Q: What does MACE-MPA-0 (machine-learned potential) give for ordered ScAgAl₀.₂₅Ga₀.₇₅ (Imm2)?
A: The frequency of the highest optical mode at Γ in the computed cell is 294.7 1/cm.

Q: What does r2SCAN+rVV10 give for NiAuIn2 (P-3m1)?
A: The density of states within about 0.2 eV of the Fermi energy is 0.399 states/eV per atom and the mean carrier speed at the Fermi energy is 9.016 10⁵ m/s.

Q: What does r2SCAN+rVV10 give for TiTa₂Ru (Immm)?
A: The density of states within about 0.2 eV of the Fermi energy is 0.519 states/eV per atom and the mean carrier speed at the Fermi energy is 5.507 10⁵ m/s.

Task: estimate the BEEF-vdW result for BaIn₂Se₄ (I422).
Answer: orientationally averaged effective hole mass (harmonic average) 1.001 m₀, arithmetic mean of the Voigt and Reuss shear moduli 13.36 GPa, modulus of elasticity (Hill average) 33.50 GPa, single-crystal elastic constant C11 35.21 GPa, single-crystal elastic constant C12 13.44 GPa and single-crystal elastic constant C13 11.66 GPa

Task: estimate the r2SCAN result for Bi₂GaO₄F (C2/m).
Answer: static k value 92

Q: What does PBEsol give for YNbO4 (F-43m)?
A: The arithmetic mean of the Voigt and Reuss shear moduli is 9.28 GPa, the modulus of elasticity (Hill average) is 26.61 GPa, the single-crystal elastic constant C11 is 75.14 GPa, the single-crystal elastic constant C12 is 62.68 GPa and the single-crystal elastic constant C44 is 12.12 GPa.

Q: What does PBEsol give for ordered In₀.₂Ga₀.₈As₀.₄P₀.₆ (R3m) (remark: without LO-TO splitting)?
A: The highest optical phonon frequency at Γ is 371 1/cm.

Task: estimate the rVV10+U result for ordered LaP₀.₇₅Sb₀.₂₅ (Cmmm) (constrained to the Y₄P₃Sb lattice).
Answer: density of states within about 0.2 eV of the Fermi energy 0.161 states/eV per atom